According to RPBE, substitutional Cl (Si site) at the (110) twin boundary of NiSi in the MnP structure (solute concentration per unit boundary area: 1.47 nm⁻²) (remark: not checked against measurements) has an E$_{seg}$ (best site, relative to the matching site in bulk NiSi, negative if bound) of -0.42 eV.